Computed values

AuNaH3 (#12) / DFT (r2SCAN) / volume: 11.5 Å³ per atom
Pd4PbSb2As (Imm2) / r²SCAN+rVV10 / net moment: 0.00 μB per atom